Relaxed structures from a DFT study of an ordered monolayer of the carboxylic acid C13H23F3O2 (R-COOH → RCOO* + H*, R = 12,12,12-trifluorododecyl, H* on a surface anion) on bare monoclinic ZrO2(-111)

They can include metastable forms, forms that only their symmetry keeps from distorting, and reference structures, such as a clean host or a free molecule. Many lattices were held, and may come from another functional. Learned potentials proposed many of the starting structures, and made any amorphous part.

A slab (26 C, 6 F, 46 H, 28 O and 12 Zr atoms), relaxed in rev-vdW-DF2 with the first 12 atoms held:
118
Lattice="6.3199 3.705 0 -5.6504 3.705 0 0 0 48" pbc="T T F"
O -3.968 3.232 1
O 5.032 4.147 1.446
O -1.214 4.237 1.537
Zr -2.443 2.347 1.899
O 2.582 4.364 1.926
O 1.8 2.027 2.142
Zr 3.832 2.599 2.155
Zr 0.589 0.353 2.428
Zr 0.657 3.833 2.431
O 0.226 5.848 2.948
O -0.562 2.257 3.149
O -3.377 3.098 3.498
O 3.76 2.947 4.141
O 1.043 3.897 4.53
O 0.255 0.318 4.749
Zr -0.108 5.776 5.068
Zr -0.265 2.302 5.336
O -1.392 4.165 5.276
Zr -3.361 3.558 5.509
O -2.227 1.726 5.57
Zr 2.815 3.858 5.772
O 1.816 1.867 6.124
O 1.65 5.69 6.297
O 4.55 2.963 6.641
O -0.276 2.675 7.411
O -3.02 3.545 7.739
O 2.503 3.805 7.898
Zr 1.482 1.763 8.254
O 0.219 0.168 8.461
Zr 1.962 5.754 8.517
O 0.027 5.152 8.627
Zr 4.535 3.251 8.68
Zr -1.267 3.634 8.995
O -2.381 5.462 9.307
O -2.329 1.563 9.418
O 0.52 2.701 9.882
H -2.276 1.668 10.398
O 1.708 6.031 10.653
O 5.298 3.231 10.806
H 0.614 2.829 10.852
O -1.835 3.459 11.025
C 0.75 6.569 11.329
H 3.556 2.359 12.108
C -1.419 4.088 12.106
H -3.392 4.893 12.272
O -0.302 3.866 12.603
C -2.381 5.133 12.635
C 0.951 6.744 12.815
H -0.067 1.472 12.948
H -4.285 3.073 13.015
H 4.802 4.194 13.084
H 0.586 5.801 13.267
C -0.459 0.54 13.393
H 2.879 3.787 14.007
H 1.43 2.801 14.11
C -2.372 5.371 14.142
C 2.453 2.899 14.514
H -1.331 5.484 14.494
H -2.771 4.48 14.662
C -0.391 0.643 14.919
H -2.202 1.808 15.05
H -0.731 2.773 14.969
H 0.664 0.703 15.249
C -1.161 1.864 15.427
H 5.521 3.426 15.376
H 2.035 5.293 15.897
C 2.385 3.157 16.017
H 0.562 4.323 15.966
H 3.411 3.246 16.426
C 1.583 4.407 16.385
H 1.94 2.276 16.52
C -1.195 2.024 16.948
H -1.528 4.16 16.916
H -3.007 3.202 16.966
H -0.161 2.086 17.339
H -1.638 1.122 17.412
C -1.982 3.263 17.38
C 1.504 4.633 17.893
H -0.306 5.826 17.902
H 1.18 6.777 17.851
H 2.531 4.695 18.305
C 0.722 5.88 18.31
H 1.049 3.744 18.369
H -3.875 4.664 18.843
H -2.387 5.611 18.802
C -2.067 3.473 18.892
H -1.046 3.54 19.315
C -2.857 4.727 19.274
H -2.531 2.585 19.365
C 0.666 6.042 19.829
H -0.302 0.778 19.884
H 4.523 3.548 19.914
H 1.698 6.075 20.228
C 5.556 3.572 20.311
H 0.209 5.14 20.275
H 0.908 2.475 20.73
H 2.415 3.395 20.722
C -2.955 4.949 20.783
C 1.923 2.511 21.166
H -1.939 5 21.213
H -3.433 4.071 21.257
C 5.517 3.681 21.839
H -1.068 2.135 21.925
H 3.741 4.932 21.921
H -5.425 3.688 22.237
C -1.549 1.223 22.303
H -0.607 6.485 22.262
C 1.838 2.657 22.686
F -0.171 3.983 22.673
F 1.731 5.055 22.74
H 1.323 1.797 23.133
H 2.842 2.684 23.132
C 1.121 3.895 23.163
C -1.642 1.368 23.806
F -2.316 2.5 24.162
F -0.412 1.432 24.409
F 4.036 4.019 24.405
F 1.031 3.969 24.51

A slab (26 C, 6 F, 46 H, 28 O and 12 Zr atoms), relaxed in rev-vdW-DF2 with the first 12 atoms held:
118
Lattice="6.3199 3.705 0 -5.6504 3.705 0 0 0 48" pbc="T T F"
O -3.968 3.232 1
O 5.032 4.147 1.446
O -1.214 4.237 1.537
Zr -2.443 2.347 1.899
O 2.582 4.364 1.926
O 1.8 2.027 2.142
Zr 3.832 2.599 2.155
Zr 0.589 0.353 2.428
Zr 0.657 3.833 2.431
O 0.226 5.848 2.948
O -0.562 2.257 3.149
O -3.377 3.098 3.498
O 3.773 2.988 4.144
O 1.053 3.919 4.524
O 0.247 0.313 4.76
Zr -0.108 5.773 5.067
O -1.411 4.166 5.189
Zr -0.27 2.316 5.309
Zr -3.369 3.565 5.521
O -2.21 1.72 5.632
Zr 2.795 3.871 5.791
O 1.814 1.886 6.098
O 1.635 5.69 6.344
O 4.504 2.868 6.67
O -0.178 2.895 7.329
O -3.001 3.597 7.677
O 2.52 3.861 7.938
Zr 1.48 1.785 8.232
O 0.193 0.208 8.356
Zr 4.551 3.298 8.646
Zr 2.054 5.814 8.627
Zr -1.218 3.719 8.912
O 0.126 5.286 8.994
O -2.093 1.71 9.175
O -2.369 5.481 9.24
O 0.432 2.637 9.86
H -1.938 1.461 10.132
O -3.914 3.34 10.433
H 0.943 3.299 10.407
O 2.144 4.38 10.795
O 4.284 3.706 11.04
O -1.778 3.559 11.083
C -3.01 3.383 11.342
C 3.043 3.685 11.382
H 1.861 2.07 12.021
C 2.632 2.719 12.476
H 0.38 0.544 12.609
H 3.521 2.101 12.667
H 0.876 6.213 12.673
C -3.391 3.183 12.779
H -3.041 2.166 13.042
C -4.868 3.346 13.103
H -2.766 3.859 13.385
H 0.193 4.292 13.418
H 0.052 2.544 13.581
C 2.09 3.267 13.819
C 0.57 3.429 13.995
H 2.597 4.211 14.084
H 2.423 2.545 14.588
C -5.057 3.439 14.612
H 5.026 4.484 14.565
H -0.772 6.432 14.663
C 5.462 3.585 15.045
H -4.474 4.297 14.999
H 1.701 6.248 15.097
H -1.685 4.59 15.389
H -1.803 2.828 15.457
C 0.237 3.575 15.49
C -1.245 3.692 15.865
H 0.778 4.449 15.901
H 0.657 2.697 16.023
H 3.272 2.968 16.617
C 5.308 3.682 16.561
H 3.415 4.725 16.555
H -0.422 0.835 16.937
C 3.859 3.818 17.012
H 0.106 6.489 17.03
H -3.507 3.051 17.415
C -1.458 3.765 17.384
H -3.361 4.809 17.39
H -1.018 2.86 17.85
C -2.92 3.893 17.829
H -0.88 4.617 17.791
H 1.644 3.167 18.503
C 3.684 3.876 18.526
H 1.794 4.925 18.495
C 2.221 4.004 18.941
H 4.265 4.724 18.938
H 4.118 2.964 18.981
H 0.681 1.284 19.42
C -3.078 3.928 19.353
H 1.189 6.937 19.42
H -2.638 3.01 19.787
C -4.527 4.061 19.836
H -2.482 4.764 19.765
H -0.027 3.319 20.422
H 0.127 5.078 20.422
C 2.02 4.025 20.452
H 2.442 3.104 20.894
C 0.552 4.154 20.857
H 2.599 4.858 20.894
H -0.907 1.425 21.44
H 5.255 3.369 21.446
C -4.653 4.072 21.364
C -0.455 0.498 21.823
H 1.597 1.194 21.78
H -4.213 3.15 21.778
F -1.808 3.246 22.418
C 0.404 4.168 22.377
F -1.642 5.426 22.378
H 0.814 3.248 22.816
H 0.966 5.003 22.816
C -1.018 4.288 22.857
C -0.635 0.518 23.327
F 4.369 4.338 23.67
F 0.029 1.554 23.93
F 0.508 6.796 23.936
F -1.123 4.321 24.204

A slab (26 C, 6 F, 46 H, 28 O and 12 Zr atoms), relaxed in rev-vdW-DF2 with the first 12 atoms held:
118
Lattice="6.3199 3.705 0 -5.6504 3.705 0 0 0 48" pbc="T T F"
O -3.968 3.232 1
O 5.032 4.147 1.446
O -1.214 4.237 1.537
Zr -2.443 2.347 1.899
O 2.582 4.364 1.926
O 1.8 2.027 2.142
Zr 3.832 2.599 2.155
Zr 0.589 0.353 2.428
Zr 0.657 3.833 2.431
O 0.226 5.848 2.948
O -0.562 2.257 3.149
O -3.377 3.098 3.498
O 3.776 2.994 4.141
O 1.053 3.919 4.523
O 0.247 0.315 4.757
Zr -0.11 5.776 5.073
O -1.416 4.166 5.176
Zr -0.27 2.32 5.303
Zr -3.371 3.566 5.52
O -2.204 1.726 5.644
Zr 2.804 3.872 5.785
O 1.806 1.889 6.096
O 1.64 5.693 6.338
O 4.495 2.851 6.671
O -0.167 2.944 7.325
O -3.003 3.607 7.687
O 2.534 3.871 7.921
Zr 1.478 1.793 8.217
O 0.182 0.228 8.301
Zr 2.06 5.815 8.617
Zr 4.546 3.317 8.668
Zr -1.199 3.745 8.908
O 0.133 5.314 9.01
O -2.053 1.731 9.147
O -2.374 5.478 9.235
O 0.445 2.674 9.871
H -1.841 1.679 10.11
H 1.013 3.32 10.368
O -4.047 3.401 10.436
O 2.257 4.461 10.645
O 4.335 3.654 10.999
O -1.902 3.513 11.094
C -3.141 3.808 11.241
C 3.209 4.093 11.418
H 1.239 1.618 11.936
C -3.533 4.783 12.321
H 2.971 1.766 12.366
H 0.922 3.628 12.827
C 2.998 4.244 12.909
H 1.148 5.362 12.917
H 3.593 5.13 13.208
C 1.535 4.407 13.314
H 3.479 3.397 13.427
H 6.038 3.688 13.617
H -0.016 1.711 13.828
C -3.837 4.266 13.752
H -3.517 3.218 13.878
C 0.342 0.717 14.161
H -3.219 4.847 14.46
H -0.737 3.716 14.736
C 1.334 4.332 14.825
H -0.509 5.461 14.859
H 1.714 3.361 15.199
C -0.127 4.493 15.237
H 1.948 5.105 15.327
C 0.134 0.602 15.675
H -1.688 1.77 15.738
H 4.362 3.731 15.672
H 1.165 7.028 16.032
C 5.006 4.507 16.128
H 0.774 1.353 16.178
H -2.409 3.802 16.704
C -0.334 4.416 16.749
H -2.175 5.551 16.783
H 0.045 3.444 17.122
C -1.79 4.589 17.176
H 0.287 5.188 17.244
C 4.836 4.476 17.649
H 2.756 3.869 17.672
H 2.995 5.616 17.728
H 5.227 3.515 18.04
H -0.85 1.557 18.104
C 3.39 4.658 18.119
H 1.821 1.983 18.701
H -4.063 3.938 18.651
C -1.988 4.551 18.69
H -1.609 3.589 19.087
C -3.445 4.733 19.112
H -1.367 5.337 19.162
C 3.246 4.629 19.642
H 1.173 3.998 19.702
H 1.394 5.748 19.742
H 3.652 3.676 20.03
H -2.444 1.716 20.087
C 1.806 4.798 20.133
H -0.052 0.357 20.626
H 0.145 2.111 20.629
C -3.637 4.717 20.627
H -3.24 3.772 21.04
C 0.554 1.176 21.053
H 2.621 1.815 21.086
C 1.688 4.779 21.661
H -0.382 4.105 21.75
H -0.198 5.863 21.752
H 2.112 3.84 22.054
C 0.242 4.928 22.127
H 2.305 5.584 22.091
C 0.426 1.19 22.576
F -1.623 2.446 22.589
F 4.535 3.971 22.665
H 0.994 2.024 23.009
H -4.814 3.973 23.013
C -0.991 1.315 23.076
C 0.079 4.944 23.632
F -1.232 5.049 23.995
F 0.57 3.813 24.229
F 0.744 5.986 24.226
F -1.076 1.369 24.423

A slab (13 C, 3 F, 23 H, 26 O and 12 Zr atoms), relaxed in rev-vdW-DF2 with the first 12 atoms held:
77
Lattice="6.3199 3.705 0 -5.6504 3.705 0 0 0 48" pbc="T T F"
O -3.968 3.232 1
O 5.032 4.147 1.446
O -1.214 4.237 1.537
Zr -2.443 2.347 1.899
O 2.582 4.364 1.926
O 1.8 2.027 2.142
Zr 3.832 2.599 2.155
Zr 0.589 0.353 2.428
Zr 0.657 3.833 2.431
O 0.226 5.848 2.948
O -0.562 2.257 3.149
O -3.377 3.098 3.498
O 3.768 2.963 4.141
O 1.049 3.917 4.525
O 0.244 0.312 4.754
Zr -0.098 5.776 5.055
O -1.397 4.167 5.223
Zr -0.274 2.313 5.346
Zr -3.361 3.573 5.515
O -2.221 1.722 5.617
Zr 2.791 3.859 5.775
O 1.8 1.873 6.09
O 1.654 5.7 6.326
O 4.532 2.912 6.642
O -0.212 2.812 7.395
O -2.997 3.647 7.711
O 2.443 3.758 7.88
Zr 1.515 1.775 8.261
O 0.234 0.173 8.484
Zr 2.074 5.76 8.534
Zr 4.552 3.3 8.602
O 0.126 5.198 8.948
Zr -1.255 3.622 9.015
O -2.214 1.554 9.109
O -2.345 5.488 9.357
O 0.476 2.632 9.917
O -3.998 2.75 10.617
H 0.373 2.222 10.794
O -1.886 3.289 11.164
H 2.405 3.742 11.29
C -2.95 2.616 11.351
H 1.475 1.499 12.264
C 2.303 4.2 12.291
H 1.292 4.646 12.311
H 4.371 4.861 12.5
C 3.356 5.294 12.461
C 1.348 2.027 13.23
H 0.347 2.504 13.212
H 3.421 2.634 13.283
H 0.936 6.885 13.296
H -3.097 2.12 13.422
C 2.423 3.108 13.353
C -5.379 3.665 14.293
H -3.27 4.181 14.322
H -0.702 0.479 14.383
C 1.4 0.991 14.354
H 2.369 3.562 14.361
H -0.091 4.76 14.366
H 1.369 1.511 15.332
C -0.086 5.27 15.349
H 2.014 5.784 15.305
H -1.058 5.787 15.434
C 1.041 6.303 15.384
H -1.195 2.743 15.47
H 0.995 3.694 16.37
H 1.05 6.792 16.377
C -1.12 3.223 16.463
C 0.031 4.23 16.464
F 3.888 4.321 16.459
H -2.074 3.752 16.632
H -0.041 1.531 17.318
H 0.065 4.746 17.442
C -0.931 2.145 17.534
C 4.22 4.91 17.657
F 3.087 5.539 18.103
H -0.783 2.599 18.528
F 4.472 3.886 18.531

A slab (13 C, 3 F, 23 H, 26 O and 12 Zr atoms), relaxed in rev-vdW-DF2 with the first 12 atoms held:
77
Lattice="6.3199 3.705 0 -5.6504 3.705 0 0 0 48" pbc="T T F"
O -3.968 3.232 1
O 5.032 4.147 1.446
O -1.214 4.237 1.537
Zr -2.443 2.347 1.899
O 2.582 4.364 1.926
O 1.8 2.027 2.142
Zr 3.832 2.599 2.155
Zr 0.589 0.353 2.428
Zr 0.657 3.833 2.431
O 0.226 5.848 2.948
O -0.562 2.257 3.149
O -3.377 3.098 3.498
O 3.767 2.961 4.141
O 1.049 3.917 4.525
O 0.244 0.311 4.753
Zr -0.098 5.776 5.055
O -1.396 4.167 5.228
Zr -0.274 2.312 5.346
Zr -3.361 3.573 5.514
O -2.222 1.722 5.614
Zr 2.792 3.858 5.775
O 1.8 1.872 6.09
O 1.654 5.699 6.325
O 4.535 2.917 6.643
O -0.214 2.802 7.395
O -3.006 3.651 7.709
O 2.44 3.751 7.881
Zr 1.513 1.775 8.262
O 0.231 0.177 8.506
Zr 2.07 5.757 8.528
Zr 4.549 3.296 8.605
O 0.121 5.189 8.929
Zr -1.261 3.61 9.011
O -2.217 1.561 9.086
O -2.345 5.479 9.36
O 0.487 2.643 9.942
O -4.042 2.713 10.619
H 0.342 2.14 10.764
O -1.926 3.27 11.147
C -3.025 2.683 11.403
H 3.637 3.744 11.466
H 5.067 4.472 12.239
C 4 4.224 12.395
H -0.957 5.276 12.421
C 3.209 5.526 12.637
H 2.154 5.29 12.841
H -0.196 3.037 13.418
C -0.848 5.74 13.418
H -2.681 2.355 13.499
C 3.856 3.228 13.543
H 0.197 6.102 13.482
H 2.811 2.865 13.575
C -0.134 3.494 14.426
H -2.135 4.318 14.401
H 0.469 0.75 14.458
H 4.032 3.74 14.507
H 0.906 3.855 14.537
C -1.094 4.682 14.493
H -1.458 2.083 15.4
C 0.532 1.238 15.451
C -0.413 2.438 15.495
H -1.032 5.15 15.496
H 1.574 1.59 15.559
H 1.907 5.948 15.613
H 5.517 3.537 16.413
C 0.224 0.217 16.547
H -0.351 2.904 16.498
C 1.877 6.457 16.593
F 2.708 3.638 16.701
H -3.424 3.13 16.79
H 0.51 4.984 17.444
H 0.229 0.73 17.527
C 1.481 5.45 17.678
C 2.473 4.335 17.865
F 3.694 4.786 18.294
H 1.379 5.949 18.656
F 2.048 3.414 18.784

A slab (13 C, 3 F, 23 H, 26 O and 12 Zr atoms), relaxed in rev-vdW-DF2 with the first 12 atoms held:
77
Lattice="6.3199 3.705 0 -5.6504 3.705 0 0 0 48" pbc="T T F"
O -3.968 3.232 1
O 5.032 4.147 1.446
O -1.214 4.237 1.537
Zr -2.443 2.347 1.899
O 2.582 4.364 1.926
O 1.8 2.027 2.142
Zr 3.832 2.599 2.155
Zr 0.589 0.353 2.428
Zr 0.657 3.833 2.431
O 0.226 5.848 2.948
O -0.562 2.257 3.149
O -3.377 3.098 3.498
O 3.771 2.982 4.151
O 1.053 3.913 4.524
O 0.247 0.309 4.75
Zr -0.118 5.778 5.093
O -1.409 4.171 5.2
Zr -0.264 2.309 5.292
Zr -3.369 3.569 5.503
O -2.212 1.731 5.623
Zr 2.82 3.853 5.806
O 1.802 1.884 6.094
O 1.659 5.679 6.32
O 4.52 2.909 6.706
O -0.192 2.86 7.319
O -3.033 3.66 7.661
O 2.459 3.764 7.967
Zr 1.517 1.792 8.243
O 0.207 0.222 8.391
Zr 2.028 5.784 8.526
Zr 4.538 3.324 8.772
Zr -1.26 3.602 8.84
O 0.098 5.172 8.824
O -2.268 1.691 9.193
O -2.378 5.405 9.39
O 0.299 2.576 9.954
H -0.126 1.821 10.414
O 1.888 6.36 10.639
O 5.418 3.436 10.842
C 0.942 6.924 11.297
H 1.864 1.509 11.624
H 2.892 3.574 12.601
C -3.835 4.724 12.61
C -5.037 3.751 12.667
H -2.891 4.158 12.709
H -0.278 0.553 13.063
H 1.51 6.605 13.332
H -2.389 1.98 13.621
H 0.759 2.64 13.552
C 2.86 3.121 13.61
C 1.721 2.105 13.679
H 3.831 2.602 13.737
H 1.757 4.74 14.518
C 3.863 5.243 14.635
H 1.685 1.649 14.687
H -1.398 4.144 14.681
C 2.725 4.222 14.662
H -1.497 1.016 14.806
H -3.566 3.179 15.513
C -2.61 2.647 15.675
C -1.457 3.653 15.672
H 2.666 3.764 15.67
H -0.502 3.112 15.804
H -0.291 6.161 15.795
H -2.532 5.276 16.624
H -2.69 2.196 16.683
F 0.263 0.883 16.786
C -1.588 4.716 16.763
C -0.41 5.692 16.788
H 0.524 5.139 16.991
H 4.176 3.709 17.603
H -1.671 4.218 17.747
C 5.05 3.08 17.844
C -0.088 0.296 17.98
F -4.618 3.356 18.434
H -0.777 6.344 18.839
F -0.331 1.323 18.854
